We ran DFT (r2SCAN) on an In atom (bonded to 6 O; 2.21 Å from the defect) at an O vacancy (charge +2; the missing O was bonded to 1 In, 2 Ga and 1 Zn; nearest metals In at 2.2 Å, Ga at 2.3 Å, Ga at 2.3 Å, Zn at 2.4 Å and Ga at 3.2 Å) in amorphous phase of In-Ga-Zn-O with 1:2:1 cation stoichiometry (remark: not checked against measurements; a learned potential made the glass; includes a lasting rearrangement of the glass; without the cell's charged background, about 0.2 eV higher per unit of positive charge; with the core hole its sign may differ) and found that its initial-state In 1s core-level binding energy shift relative to the In average in the defect-free film is 0.56 eV and its initial-state indium 1s core-electron binding energy minus that of the same atom without the defect is -0.05 eV.
When the reaction Si-O-H* + SiH3(NiPr2) → Si-O-SiH3* + HNiPr2 (next cycle's ligand exchange; following O-H* + SiCl4 → O-SiCl3* + HCl and then O-SiCl3* + H2O → O-SiCl2(OH)* + HCl and then O-SiCl2(OH)* + H2O → O-SiCl(OH)2* + HCl and then O-SiCl(OH)2* + H2O → O-Si(OH)3* + HCl; the grafted Si is bonded to one O of the surface) on SiO2(101) (α-cristobalite, 4.9 single silanols/nm²) (A_cell = 1.63 nm²) is calculated with r2SCAN+rVV10 (remark: this method missed its lab check on barriers; a higher saddle may lie on the way; a lower path may exist; the saddle covers only part of the step), the ΔE‡ relative to the adsorbed reactants is 0.40 eV, the barrier height measured from the separated reactants is -0.50 eV and the overall barrier height including desorption, max(E_j − E_i) over all states i and later states j is 0.40 eV.
When randomly placed Zr atoms on Al sites in RuAl (Pm-3m) (6.1 per 100 lattice sites, or 12% of the Al sites, atoms at rest, averaged over directions) is calculated with r2SCAN + Kubo-Greenwood on PBEsol geometries, the residual electrical resistivity is 25.2 micro-ohm cm and the residual resistivity per unit defect concentration is 4.1 μΩ cm per % of sites.
We ran r2SCAN with half a core hole on an O atom (neighbours In at 2.07 Å (which has 6 O), In at 2.09 Å (5 O), In at 2.11 Å (6 O)) in amorphous indium-zinc oxide (2:1 In:Zn) (defect-free, melt-quenched sample 2, broadened by 1 eV, energy scale aligned to the experimental peak of ZnO) (remark: such values missed their lab check; a learned potential made the glass) and found that its O K-edge absorption onset at a cross section of 0.25 Mb is 530.87 eV, its center of mass of the O K-edge XAS spectrum between 528 and 548 eV is 538.50 eV, its E_peak (O K-edge XAS, peak 1 of 3) is 532.9 eV, its position of the 2nd of 3 oxygen K-edge absorption peaks is 536.2 eV and its hν at O K-edge XAS peak 3 of 3 is 540.8 eV.
We ran ωB97M-V/C-PCM//B3LYP-D4 on the wet-etch step in which aqueous HF2⁻ breaks the Sn-O bond of the SnO2 cluster model Sn(OH)F2-OSn(OH)3 (pathway with the entering group first bound to the metal, at 1 M etchant with 3 more explicit waters) (remark: this method missed its lab check; the change with temperature is unreliable; the metal has fewer neighbors than in many solids, so may react far more easily than its film; the metal may hold too few waters; ωB97M-V's barriers on metals are below measured ones; forms with a further bridge, which can be much lower, were left out) and found that its log10 of the reaction rate per bond in 1/s from the Eyring equation at 80 °C with 1 M etchant is 1.2.
When the reaction SiI2* → SiI* + I* on Si-terminated hexagonal MoSi2(10-11) is calculated with r2SCAN+rVV10//rev-vdW-DF2 (remark: the same calculation in rev-vdW-DF2 missed its lab check), the E_TS relative to the gas-phase reactant is -2.86 eV.
We ran hybrid DFT (HSE06) on N on O's site next to interstitial H in cubic Y2O3 (Ia-3) (charge +1, spin 1/2, about C1 symmetry, nucleus: O with 4 Y at 2.30 to 2.34 Å, 2.72 Å from the atom with the most spin) (remark: this charge is never the stable one) and found that its p contribution to the site's PAW-sphere spin magnetisation is 0.103 electrons.
When one impact of a neutral 25 eV Ne atom on clean Si(100)-p(2×2) asymmetric-dimer surface after addition of 13.5 F/nm² (normal-incidence trajectory, lateral offset 0.72 Å from F (1.0 Å above top) and 1.81 Å from Si (0.2 Å below top), T = 0 K) is calculated with DFT (r2SCAN) (remark: not checked against measurements; one trajectory, not a mean; too near zero to tell its sign), the post-impact energy of the relaxed slab and all species leaving it, kinetic energy excluded, with respect to the original slab and the isolated projectile is -0.13 eV.
We ran LAK on r2SCAN geometries on Be-substituted GaP (F-43m, 1.56% Be occupancy on the Ga site, 3.9×10²⁰ cm⁻³) (periodic dopants in the neutral charge state, lattice vectors of the r2SCAN-relaxed undoped host, spin-orbit effects omitted) (remark: not checked against measurements) and found that its Fermi energy below the valence band edge for jellium doping of the pure host to the same hole density is 0.131 eV.
We ran DD-PBE0 on HSE06 geometries on a tin-for-hafnium substitution complexed with a nitrogen-for-oxygen substitution in baddeleyite-type hafnium oxide (charge +2, spin 1/2, on the O site with 3 Hf at a mean 2.08 Å, about C1 symmetry, nucleus: O with 1 N at 1.39 Å and 3 Hf at 2.25 to 2.28 Å, 1.39 Å from the atom with the most spin) and found that its isotropic hyperfine parameter a for ¹⁷O is -11.9 MHz, its uniaxial hyperfine constant b of the oxygen-17 nucleus (A∥ = a + 2b) is -21.4 MHz, its e²qQ/h for ¹⁷O is -11.5 MHz and its atomic spin population (Voronoi partitioning) is 0.114 electrons.
We ran DFT (r2SCAN) on an O atom (bonded to 3 Ga; 3.82 Å from the defect) at an O vacancy holding two H (charge 0; as two H on metals; the missing O was bonded to 3 Ga; nearest metals Ga at 1.8 Å, Ga at 1.9 Å, Ga at 2.0 Å, Ga at 2.8 Å and Ga at 3.2 Å) in non-crystalline Ga2O3 (remark: such values missed their lab check; a learned potential made the glass) and found that its NQCC C_Q for ¹⁷O is 5.95 MHz and its electric field gradient asymmetry parameter is 0.36.
We ran HSE06 on r2SCAN geometries on a Ga atom (with a share of the trapped electrons; neighbours O at 1.86, 1.91 and 1.98 Å; nearest metal In at 2.62 Å; 2.75 Å from the defect) at an O vacancy holding one H (charge -1; as H on metal; the missing O was bonded to 2 In and 1 Ga; nearest metals In at 1.9 Å, In at 2.0 Å, Ga at 2.8 Å, In at 3.4 Å and In at 3.4 Å) in amorphous In-Ga oxide (In:Ga = 2:1) (remark: such values missed their lab check; a learned potential made the glass; it may ionize in a larger cell; metals trap two of the electrons, and in HSE06 such forms are almost never as stable as charge +1; includes a lasting rearrangement of the glass) and found that its ⁷¹Ga QCC (C_Q) is 30.8 MHz and its electric field gradient asymmetry parameter is 0.62.
When an ordered alloy with Be on 1 of 8 Al sites in AlN (P63mc) (wurtzite structure, neutral Al7BeN8 cell of symmetry P3m1, in tension along [0001], other stresses relaxed) is calculated with DFT (r2SCAN) (remark: the cell distorts with no load, and only one orientation of that was followed), the transverse strain perpendicular to the loading direction and to [2-1-10] at 1% tensile strain is -0.2 %, the transverse strain perpendicular to the loading direction and to [2-1-10] at 2.5% tensile strain is -0.4 %, the transverse strain perpendicular to the loading direction and to [2-1-10] at 5% tensile strain is -0.7 %, the transverse strain perpendicular to the loading direction and to [2-1-10] at 7.5% tensile strain is -1.0 %, the transverse strain perpendicular to the loading direction and to [2-1-10] at 10% tensile strain is -1.2 % and the transverse strain perpendicular to the loading direction and to [2-1-10] at 12.5% tensile strain is -1.3 %.
We ran LAK on r2SCAN geometries on an In atom (bonded to 6 O; to 5 O without the defect; 3.49 Å from the defect) at an O vacancy with one H 2.7 Å away (charge -1; as H on metal; the missing O was bonded to 1 In and 2 Zn; the metals nearest to the vacant site are Zn at 1.2 Å, Zn at 1.8 Å, In at 2.3 Å, Ga at 2.9 Å and Ga at 2.9 Å) in non-crystalline InGaZnO4 (remark: such values missed their lab check, which had only other elements; a learned potential made the glass; metals trap two of the electrons, and in HSE06 such forms are almost never as stable as charge +1) and found that its indium-115 quadrupolar coupling C_Q is -319 MHz.
We ran r2SCAN with a full core hole on an O atom (of a hydroxyl; neighbours Zn at 2.03 Å (which has 4 O), In at 2.16 Å (5 O), In at 2.41 Å (6 O); H at 1.019 Å; 1.02 Å from the defect) at interstitial H (charge +1; as a hydroxyl; nearest metals Zn at 2.4 Å, Zn at 2.4 Å, In at 2.7 Å, In at 2.8 Å and In at 2.8 Å) in amorphous phase of In-Ga-Zn-O with 2:1:3 cation stoichiometry (broadening of 1 eV, energy axis shifted so the ZnO peak matches experiment) (remark: such values missed their lab check; a learned potential made the glass) and found that its O K-edge absorption onset at a cross section of 0.25 Mb is 532.68 eV, its center of mass of the O K-edge XAS spectrum between 528 and 548 eV is 539.55 eV, its E_peak (O K-edge XAS, peak 1 of 2) is 535.1 eV and its position of the 2nd of 2 oxygen K-edge absorption peaks is 540.2 eV.
We ran r2SCAN ΔSCF on r2SCAN+rVV10 geometries on a Si atom (in C4H12NSi; bonded to 2 H and N, and to Ge of the surface) of the adsorbed product of the step Ge-H* + SiH2(NEt2)2 → Ge-SiH2(NEt2)* + HNEt2 on germanium (100) surface in the 2×1 reconstruction with one hydrogen atom bonded to each dimer atom (adsorbate coverage of 0.78 per nm²) (remark: not checked against measurements; the product may have lower forms) and found that its Si 2p3/2 chemical shift relative to Si bonded to 2 H and 2 N in gaseous bis(diethylamino)silane is -1.18 eV, its initial-state part of the Si 2p3/2 shift (relative to Si bonded to 2 H and 2 N in gaseous SiH2(NEt2)2) is 0.85 eV and its final-state (screening) part of the Si 2p3/2 shift (relative to Si bonded to 2 H and 2 N in gaseous SiH2(NEt2)2) is -2.03 eV.
When an O atom (bonded to 2 In and 1 Ga at 1.83 to 2.19 Å) in amorphous phase of In-Ga-Zn-O with 2:3:1 cation stoichiometry (melt-quench model no. 3, without defects) is calculated with DFT (r2SCAN) (remark: such values missed their lab check; a learned potential made the glass), the NQCC C_Q for ¹⁷O is -2.14 MHz and the electric field gradient asymmetry parameter is 0.89.
When Ir(CH2CHCH2)(CO)3(ads) → Ir(CO)3(ads) + CH2CHCH2(ads) on O-covered Ir(111), initial O coverage 7.4 atoms nm⁻² (slab cell with a surface area of 1.61 nm²) is calculated with harmonic transition-state theory on r2SCAN+rVV10//rev-vdW-DF2 (remark: the same calculation in rev-vdW-DF2 missed its lab check on clean surfaces' barriers; the barrier may be far too high, as the path may not begin at the reactant's lowest pose; a lower path, on which other bonds change too, may exist; may be too fast, as any rise to the separated fragments isn't counted), the log₁₀ of the reaction probability per gas-surface collision at 300 °C, without blocking by the layer is 0.0.
When the tungsten interstitial in tetragonal ordered Mg0.5Zn0.5Se (P-4m2) (alloy with an ordered atomic arrangement) is calculated with r2SCAN+rVV10, the nearest-neighbor W-Se distance (charge state +3) is 2.71 Å, the nearest-neighbor W-Zn distance (charge state +2) is 2.58 Å, the nearest-neighbor W-Zn distance (charge state +1) is 2.57 Å, the nearest-neighbor W-Zn distance (charge state 0) is 2.55 Å and the nearest-neighbor W-Se distance (charge state -1) is 2.41 Å.
We ran PBEsol (partly with r2SCAN force constants) + T-matrix and Boltzmann transport on the iron interstitial in monoclinic zirconia (RTA at 300 K, q = +3, S = 3/2, n_def = 1×10²⁰ cm⁻³, without phonon–carrier scattering) (remark: the same calculation in r2SCAN missed its lab check on dopants that give free carriers; the defect's scattering is probably a little low; leaves out scattering by the defect's spin or reorientation; the host's anharmonic force constants fit less well than usual) and found that its frequency below which phonons contribute 50% of κ_L is 2.6 THz and its phonon mean free path Λ corresponding to a normalized cumulative thermal conductivity of 50% is 24 nm.
We ran hybrid DFT (HSE06) on an N vacancy with added H near the interface of Si3N4 on the polar faces of GaN (interface 1 between GaN (Ga face, (0001)) and amorphous Si3N4, 5.1 Å into the Si3N4) (remark: one site in one model; includes a wider rearrangement of the stack; the carrier is trapped on other atoms nearby; the passivant doesn't stay bonded at the defect; its rebonding leaves an atom further out short of a bond; its depth differs with its charge; not checked against measurements) and found that its binding energy of H relative to a free H atom (positive if bound), charge state +2 before and after binding is 4.75 eV.
We ran r2SCAN molecular dynamics on the recoil ejection of Cu from the surface of initially bare Cu(111), then modified (added H: 6.1 per nm²) (kick along the outward normal to the Cu atom, which has 9 Cu-Cu and 2 Cu-H bonds to the surface and lies 0.94 Å below the highest atom, 0.66 nm² cell at 0 K, one trajectory after a recoil of 5.279 eV, the departing fragment being the kicked atoms with any ligands that hung on them, less any that have broken away) and found that its out-of-plane kinetic energy of the departing fragment at 134.28 fs is 0.49 eV and its out-of-plane kinetic energy of the departing fragment at 181.59 fs is 0.25 eV.
We ran HSE06 on r2SCAN geometries on the Ga PKA in cubic gallium phosphide (F-43m) (E_PKA = 9.95 eV, single run, coordination 4 P, 144-atom box, 0 K, recoil angle ≈3° to [-1-1-1] and 68° to a PKA-to-neighbor bond vector, impact parameter b = 2.1 Å for P 4.0 Å ahead) (remark: not checked against measurements) and found that its total formation energy of the relaxed residual defects is 6.54 eV.
We ran HSE06 on r2SCAN geometries on an In atom (neighbours O at 2.13, 2.14, 2.15 and 2.21 Å; nearest metal Zn at 3.13 Å; 2.16 Å from the defect) with the most spin in its sphere at an O vacancy with one H 3.1 Å away (charge 0; as H on metal; the missing O was bonded to 2 In and 2 Ga; the metals nearest to the vacant site are Zn at 2.2 Å, In at 2.2 Å, In at 2.3 Å, In at 2.5 Å and Ga at 3.6 Å) in amorphous phase of In-Ga-Zn-O with 3:2:1 cation stoichiometry (remark: not checked against measurements; a learned potential made the glass; it may ionize in a larger cell; this method's Ga and In couplings were 30 to 70% too small in two measured radicals; the isotropic part lacks core polarization; this form is never the stable one in HSE06) and found that its ¹¹⁵In isotropic hyperfine coupling constant is 3677 MHz, its ¹¹⁵In A-tensor principal value (smallest by absolute value) is 3614 MHz, its ¹¹⁵In A-tensor principal value (middle by absolute value) is 3619 MHz and its principal hyperfine parameter A_ii of ¹¹⁵In (largest in magnitude) is 3799 MHz.
We ran r2SCAN+rVV10 on a 4-layer GaSe stack with AbbA BccB AbbA BaaB stacking (anion positions in capital letters, lowest atomic plane first) (remark: not checked against measurements) and found that its share of the CBM partial charge density in layer 1 from the bottom is 19 %, its share of the CBM partial charge density in layer 2 from the bottom is 31 %, its share of the CBM partial charge density in layer 3 from the bottom is 31 % and its share of the CBM partial charge density in layer 4 from the bottom is 19 %.
We ran hybrid DFT (HSE06) on a carbon-for-aluminum substitution in cubic ordered Ga0.75Al0.25P (P-43m) (alloy with an ordered atomic arrangement) (remark: a further charge may be stable; this method missed its lab check) and found that its highest stable charge q is 1 e and its lower limit of the stable charge states is -1 e.
When an O atom (bonded to 4 Zn; 2.86 Å from the defect) at an O vacancy with one H 3.8 Å away (charge -1; as H on metal; the missing O was bonded to 1 In, 1 Ga and 2 Zn; the metals nearest to the vacant site are Zn at 1.6 Å, In at 1.6 Å, Zn at 2.1 Å, Zn at 2.4 Å and Ga at 2.9 Å) in amorphous In-Ga-Zn oxide (In:Ga:Zn = 1:1:4) is calculated with DFT (r2SCAN) (remark: not checked against measurements; a learned potential made the glass; it may ionize in a larger cell; metals trap two of the electrons, and in HSE06 such forms are almost never as stable as charge +1; without the cell's charged background, about 0.2 eV higher per unit of positive charge; with the core hole its sign may differ), the initial-state O 1s core-level binding energy shift relative to the O average in the defect-free film is 0.21 eV and the initial-state oxygen 1s core-electron binding energy minus that of the same atom without the defect is 0.19 eV.
When the reaction Ni(iPr-amd)2* → Ni(iPr-amd)* + iPr-amd* on Ni/Si-terminated NiSi(111) precovered with 3.9 CH3 per nm² (1.54 nm² cell, iPr-amd: N,N'-diisopropylacetamidinate) is calculated with harmonic transition-state theory on r2SCAN+rVV10//rev-vdW-DF2 (remark: the same calculation in rev-vdW-DF2 missed its lab check on clean surfaces' barriers; the surface itself rearranges; the layer rearranges into a higher form than its reference, and a lower one may exist; a lower path may have been missed; any barrier to entering the layer is left out; may be too fast, as any rise to the separated fragments isn't counted), the log₁₀ of the reaction probability per gas-surface collision at 300 °C, without blocking by the layer is -3.4.
When Ag_i near the a-Al2O3/a-InGaZn4O7 interface (depth 0.1 Å in amorphous InGaZn4O7 measured from interface 1, bonds to 4 O in the +3 charge state and to 4 O and 1 Zn in the +1 state) is calculated with HISS (remark: one site in one model; shallow levels aren't counted; includes a wider rearrangement of the stack; the defect moves or rebonds away from this site; its depth differs with its charge), the stable charge state q at E_F = E_V (amorphous InGaZn4O7) is 3 e and the defect charge state with the Fermi level at the conduction band edge of amorphous InGaZn4O7 is 1 e.
When the gas-phase dissociation MnCp(CO)(N2)⁺ → Mn(CO)(N2) + Cp⁺ is calculated with ωB97M-V//ωB97X-D3(BJ) (remark: not checked against measurements; far from the other functionals; a ground state's spin is unsure), the reaction energy for dissociation at 0 K is 5.93 eV.
When a scandium-for-hafnium substitution complexed with an aluminum-for-zirconium substitution in ordered Hf0.5Zr0.5O2 (Pc) (polar orthorhombic, layer-by-layer Hf/Zr ordering on (001), defect charge -1, total spin 1/2, defect point group ≈ C1) is calculated with hybrid DFT (HSE06) (remark: this charge is never the stable one), the N↑ − N↓ summed over all Al atoms is -0.01 electrons, the N↑ − N↓ summed over all Hf atoms is 0.00 electrons, the N↑ − N↓ summed over all O atoms is 1.03 electrons, the N↑ − N↓ summed over all Sc atoms is -0.01 electrons and the N↑ − N↓ summed over all Zr atoms is -0.01 electrons.
We ran RPBE//rev-vdW-DF2 on the reaction Ru(CH2CHCHCH2)(PhEt)(g) + 4 CH3CH(CH3)OH(g) → Ru(s) + 4 CH3C(CH3)O(g) + 6 C2H4(g) (PhEt: ethylbenzene) (remark: this method missed its lab check, putting depositions too far uphill) and found that its reaction energy from total electronic energies is 2.29 eV, its reaction free energy at 200 °C with each gas at 1 bar is -2.66 eV, its reaction free energy at 300 °C with each gas at 1 bar is -3.56 eV and its reaction free energy at 400 °C with each gas at 1 bar is -4.46 eV.